DFT results

Task: estimate the r²SCAN + one-dimensional multiphonon theory with HSE06 coupling result for the vacancy-N pair (V(C)–N(C)) in 4H-carborundum (hexagonal and quasi-cubic C sites, net spin 0 μB at charge +1 and 1 μB at charge 0, metastable configuration at charge 0) (remark: the carrier changes its orbital on the way; other routes probably dominate; such values missed their lab check badly, and real capture can be far faster).
Answer: hole trapping cross-section at 300 K, direct multiphonon mechanism, trap charge 0 before capture 1.3e-19 cm²